RbInO2 (R3m, No. 160) was studied in optB86b-vdW, where its calculated smallest direct gap equals 2.279 eV.

Pb3CdS2Se2 (R-3m, No. 166) was studied in HISS+SOC, where its calculated smallest direct gap equals 0.790 eV.

Within vdW-DF, Na2CaSnSTe3 (Cm, No. 8) is found to have a calculated smallest direct gap of 1.176 eV.

SrAg2Te2 (I4/mmm, No. 139) was studied in MN15-L, where its calculated smallest direct gap equals 0.848 eV.

Li2ZnCl2Br2 (Cmmm, No. 65) was studied in HSE06, where its calculated smallest direct gap equals 4.611 eV, its polycrystalline shear modulus in the Voigt-Reuss-Hill approximation equals 12.20 GPa, its VRH Young's modulus equals 31.52 GPa, its Poisson's ratio (Voigt–Reuss–Hill average) equals 0.292, its longitudinal wave velocity of the polycrystalline aggregate equals 3.462 km/s and its transverse elastic wave velocity in the polycrystal equals 1.876 km/s.

Hf2ZrSSe5 (Cm, No. 8) ((001) plane strained biaxially by -1%) was studied in r2SCAN+D3(BJ), where its calculated smallest direct gap equals 1.519 eV.

Within CAM-B3LYP, Zr3S2Se4 (P3m1, No. 156) is found to have a calculated smallest direct gap of 4.231 eV.

FrGaS2 (C2/c, No. 15) was studied in HSE06, where its calculated smallest direct gap equals 4.010 eV and its directionally averaged hole effective mass (harmonic mean) equals 2.424 m_0.

Within SCAN, Cu6TaVS8 (P-4m2, No. 115) is found to have a calculated smallest direct gap of 1.501 eV.

Within PBEsol, BaCdOSe (P63mc, No. 186) is found to have a calculated smallest direct gap of 1.574 eV.

Ba2Zn2Sb2O (P63/mmc, No. 194) was studied in AM05+U, where its calculated smallest direct gap equals 0.696 eV.

RbScO2 (P63/mmc) was studied in HSE06, where its calculated smallest direct gap equals 5.508 eV.